Computed values

* orthorhombic Sc$_{3}$OsC$_{3}$ in Cmcm: DFT (r2SCAN) colour CIELAB (L*) 67, colour CIELAB (a*) 1, colour CIELAB (b*) -3, colour CIELAB (C*) 4
* SrAu3Ge in I4mm: DFT (r2SCAN) colour CIELAB (L*) 85, colour CIELAB (a*) -1, colour CIELAB (b*) 7, colour CIELAB (C*) 7